Calculations on the etch step (*Si)2(*SiH)CH + HCl(g) → (*Si)2CH2 + *SiHCl (HCl breaking the C-Si dimer bond; C in place of the reacting Si atom) on Si(100)-(2×1), with one H on each dimer atom (1.18 nm² cell) with transition-state theory on RPBE//r²SCAN+rVV10 (remark: r2SCAN+rVV10 missed its lab check on barriers) yield a log10 of the reaction rate per free site in s⁻¹ from the gas phase at 1 Torr and 25 °C of -28.0, a log10 of the reaction rate per free site in s⁻¹ from the gas phase at 1 Torr and 250 °C of -14.6 and a log10 of the reaction rate per free site in s⁻¹ from the gas phase at 1 Torr and 600 °C of -7.4.
Calculations on the etch step (*CH2)(*O)2SiF + H(g) → (*O)2SiF• + *CH3 (H• breaking the Si-C back bond, from the C side; CH2 in place of one of the site's O neighbours) on α-cristobalite SiO₂(101) with 4.9 single Si-OH groups per nm² (1.63 nm² surface cell) with transition-state theory on r²SCAN+rVV10 (remark: this method missed its lab check on barriers; semilocal DFT tends to lower or remove radicals' barriers) yield a log10 of the reaction rate per free site (s⁻¹) from the gas at 1 Torr and 25 °C of -15.5, a log10 of the reaction rate per free site (s⁻¹) from the gas at 1 Torr and 250 °C of -6.7 and a log10 of the reaction rate per free site (s⁻¹) from the gas at 1 Torr and 600 °C of -2.0.